DFT results

Compound, Symmetry, Case, Method, Result
MgZnO2, P3m1, -, "r2SCAN with independent particles and HSE06's gap, at 589 nm", "birefringence at 589 nm, if that lies below the direct gap 0.002; refractive index at 589 nm, if that lies below the direct gap 1.81"
Al3GeNi4, "R-3m, rhombohedral", -, r2SCAN, width of the hyperbolic range of photon energy 0.00 eV; chroma C* 7; lightness L* 74; redness a* -6; yellowness b* -4; least plasma energy over polarisations 6.68 eV
Bi3Ni2(0001) surface, "P6_3/mmc, hexagonal", NM calculation, r2SCAN, surface energy 0.2 J/m2
ordered CaSn0.5Ge0.5N2, "Pmn2_1, orthorhombic", -, r2SCAN, density 4.48 g/cm³; energy above competing phases 96 meV/atom; cohesive energy 4.42 eV/atom
Cu2ZrSe2S, C2/m, -, r2SCAN, density 5.51 g/cm³; energy above competing phases -5 meV/atom; cohesive energy 4.52 eV/atom
CuPd8Sb2, "Immm, orthorhombic", -, r2SCAN, net moment 0.0 μB/atom
Ga3Ni4Sc2(1 1 0) surface, "Cmce, orthorhombic", NM calculation, r2SCAN, work function 4.1 eV
In4Rh2Sc5, "Pbam, orthorhombic", -, r2SCAN, bulk modulus 88 GPa
B4C3Ni4Y3, "I4/mmm, tetragonal", -, r2SCAN, energy of formation -0.6 eV/atom
AuLi6(2 2 1) surface, "Cmcm, orthorhombic", -, r2SCAN, surface energy 0.6 J/m2
Bi3O12SbW2, "P1, triclinic", -, "strained cells' levels (r2SCAN, without spin-orbit coupling)", electrons' deformation potential 2.2 eV
AlGaO3, "Pna2_1, orthorhombic", -, r2SCAN+rVV10, energy of formation -2.7 eV/atom